Computed values

* tetragonal In₃PSb₂ [I4̄m2], +1.5% biaxial strain in (001), no Poisson relaxation: PET-MAD-S 1.6 (machine-learned potential) lowest optical phonon frequency at Γ (imaginary shown as negative) 44.07 cm-1
* orthorhombic InScLaN₃ [Imm2], constrained to the YScInN₃ lattice: PBEsol lowest optical phonon frequency at Γ (imaginary shown as negative) 101.6 cm-1
* trigonal ZnHgTe₂ [P3m1], +1.5% [0001] uniaxial strain, lateral dimensions fixed: PBE lowest optical phonon frequency at Γ (imaginary shown as negative) 46.03 cm-1
* trigonal SnGe₃ [P3m1], [11̄00]–[112̄0] shear strain: +1.5%: GFN1-xTB (tight binding) lowest optical phonon frequency at Γ (imaginary shown as negative) 28.53 cm-1
* hexagonal InTe [P6₃/mmc], constrained to the InSe lattice: r2SCAN+D3(BJ)-ATM lowest optical phonon frequency at Γ (imaginary shown as negative) 25.75 cm-1
* cubic AlN [F4̄3m], uniaxial strain ε = +1% along [001]: PBE lowest optical phonon frequency at Γ (imaginary shown as negative) 632.0 cm-1, average ε∞ 4.625, direction-averaged n(0) 2.151, birefringence (ne − no) -0.002 [experimental value: unstrained AlN (P63mc): refractive index = 2.15 (infrared); unstrained AlN (zinc blende, F-43m): electronic permittivity = 4.2]
* monoclinic Ti₃HfSi₂Ge₂ [Pm]: PET-OMAD-S (machine-learned potential) lowest optical phonon frequency at Γ (imaginary shown as negative) 113.7 cm-1
* InLiSe [P4/mmm]: MACE-MPA-0 (machine-learned potential) lowest optical phonon frequency at Γ (imaginary shown as negative) -41.21 cm-1
* tetragonal NbH [I4/mmm]: PBEsol lowest optical phonon frequency at Γ (imaginary shown as negative) -327.4 cm-1
* monoclinic Sc₂AsN [Cm]: PET-OMAD-S (machine-learned potential) lowest optical phonon frequency at Γ (imaginary shown as negative) 91.88 cm-1
* CuPt-ordered GaInSb₂, -2.4% equibiaxial strain in (0001): PBE lowest optical phonon frequency at Γ (imaginary shown as negative) 35.01 cm-1
* CO2 [Fd-3m]: PBE lowest optical phonon frequency at Γ (imaginary shown as negative) -411.3 cm-1, average ε∞ 2.963, direction-averaged n(0) 1.721, birefringence (ne − no) 0.000 [experimental value: CO2 (solid, Pa-3): refractive index = 1.41 (at 589 nm)]
* orthorhombic MgSn₃O₄ [Amm2]: PBE+D3(BJ) lowest optical phonon frequency at Γ (imaginary shown as negative) 76.94 cm-1, average ε∞ 6.446
* rhombohedral MgGeSSe [R3m]: PBEsol lowest optical phonon frequency at Γ (imaginary shown as negative) 65.82 cm-1
* orthorhombic GaIn₂P₃ [Imm2], uniaxial strain ε = -2.4% along [001]: PET-OMat-S (machine-learned potential) lowest optical phonon frequency at Γ (imaginary shown as negative) 67.41 cm-1
* hexagonal MoSeTe [P6̄m2]: rev-vdW-DF2 lowest optical phonon frequency at Γ (imaginary shown as negative) 26.52 cm-1